1. non-crystalline In–Ga–Zn oxide with [In]:[Ga]:[Zn] = 5:1:3, Zn atom (bonded to 5 O; 3.35 Å from the defect) at interstitial H (charge -1; as H on metal; nearest metals Zn at 1.7 Å, In at 1.9 Å, Zn at 2.5 Å, Ga at 2.9 Å and In at 3.2 Å): HSE06 on r2SCAN geometries (remark: such values missed their lab check; a learned potential made the glass; usually not the lowest form at this charge) quadrupole coupling C_Q of ⁶⁷Zn 15.5 MHz
2. hydroxylated α-Al<sub>2</sub>O<sub>3</sub>(0001) with 15.3 bridging OH/nm², reaction O-H* + VO(OiPr)3 → O-VO(OiPr)2* + iPrOH (first ligand exchange), in-plane supercell area 1.37 nm²: r2SCAN+rVV10 length of the new V-O bond in the product 1.74 Å
3. Al(CH<sub>3</sub>)Cl* → Al(CH<sub>3</sub>)* + Cl* step on a θ-CuAl<sub>2</sub>(101) slab with mixed Al/Cu termination: harmonic transition-state theory on rev-vdW-DF2 (remark: this method missed its lab check on barriers) log10 of the forward rate constant in s⁻¹ (200 °C) 9.1, log10 of the forward rate constant in s⁻¹ (300 °C) 9.6, log10 of the forward rate constant in s⁻¹ (400 °C) 9.9, log10 of the backward rate constant in s⁻¹ (300 °C, per site at unit coverages) 9.4
4. HfN (No. 225), iron diffusion by exchange with a vacancy, substituting for Hf, as a complex with a vacant Hf site: DFT-r2SCAN Bader charge of Fe (in the lowest state) 1.01 e, magnetic moment of Fe (in the lowest state) 3.10 μB, relaxation volume (in the lowest state) -5.4 Å³, shortest Fe-N distance (in the lowest state) 2.24 Å
5. non-crystalline In–Ga–Zn oxide with [In]:[Ga]:[Zn] = 4:2:3, In atom (neighbours O at 2.05, 2.06, 2.07, 2.09 and 2.52 Å; nearest metal Zn at 3.18 Å; 2.58 Å from the defect) at interstitial H (charge +1; as a hydroxyl; nearest metals In at 2.6 Å, In at 2.7 Å, In at 2.8 Å, In at 2.9 Å and Ga at 3.1 Å): HSE06 on r2SCAN geometries (remark: such values missed their lab check, which had only other elements; a learned potential made the glass) quadrupole coupling C_Q of ¹¹⁵In 172 MHz, field-gradient asymmetry η 0.26
6. Si<sub>2</sub>N<sub>2</sub>O, Si PKA, in sinoite (c < b < a), an atom bonded to 3 N and 1 O in a 200-atom cell at 0 K, recoiling along [-1 0.3 -0.33], 23° off-bond, 0.6 Å from the O atom 1.5 Å ahead, one 32.6 eV recoil event: DFT-r2SCAN (remark: not checked against measurements) potential energy over the perfect crystal's (at the trajectory's highest frame) 26.59 eV
7. amorphous oxide of Ga and Zn in the atomic ratio 1:5, O atom (bonded to 4 Zn; 3.57 Å from the defect) at interstitial H (charge -1; as H on metal; nearest metals Zn at 1.6 Å, Zn at 1.8 Å, Zn at 3.0 Å, Zn at 3.0 Å and Zn at 3.2 Å): LAK on r2SCAN geometries (remark: such values missed their lab check; a learned potential made the glass; usually not the lowest form at this charge) quadrupole coupling C_Q of ¹⁷O 2.45 MHz
8. Mo(CH<sub>2</sub>CHCHCH<sub>2</sub>)<sub>2</sub>···CH<sub>3</sub>CH<sub>2</sub>I precursor complex on the gas-phase oxidative-addition pathway to Mo(CH<sub>2</sub>CHCHCH<sub>2</sub>)<sub>2</sub>(C<sub>2</sub>H<sub>5</sub>)I, 2S+1 = 3: ωB97M-V//ωB97X-D3(BJ) (remark: not checked against measurements) enthalpy at 298 K relative to the separated reactants -60.2 kJ/mol